* NiMgO2 (P4/mmm, No. 123): LDA (remark: doubtful: the run may have ended in a false, metastable or unconverged electronic or spin state) highest zone-centre vibration of the computed cell 568.3 cm⁻¹
* SnAlKO4 (I-4, No. 82): r2SCAN+D3(BJ)-ATM volume 17.3 Å³/atom
* PtMo (P-6m2, No. 187): optPBE-vdW density of states within about 0.2 eV of the Fermi level 0.808 states/eV per atom, mean Fermi velocity 5.433 10⁵ m/s, Drude plasma energy (mean over directions) 6.817 eV, Drude plasma energy (in the basal plane) 7.010 eV, Drude plasma energy (along c) 6.413 eV, resistivity times mean free path, ρλ (mean over directions) 6.510 10⁻¹⁶ Ω m²
* Sc2HfO5 (Cmcm): r2SCAN computed band gap 5.30 eV
* CuBTeSe (Cc): SevenNet-l3i5 (machine-learned potential) lowest optical phonon at the zone centre (negative if imaginary) 55.81 cm⁻¹
* ordered Ba0.5Sr0.5CuSF (P4mm, No. 99), +1.2% [110]/[001] shear strain: HSE06 computed smallest direct gap 2.902 eV
* CaRaSe2 (R-3m, No. 166), lattice fixed to that of RaPbSe2: PBEsol (remark: without LO-TO splitting) top optical phonon 184 cm-1
* SbB3P2As2 (P3m1), on the lattice of AlB3P2As2: LDA density of states within about 0.2 eV of the Fermi level 0.333 states/eV per atom